Computed values

rutile HfO<sub>2</sub>; MACE-MPA-0+D3(BJ) (machine-learned potential); energy relative to the P21/c structure 37.85 meV/atom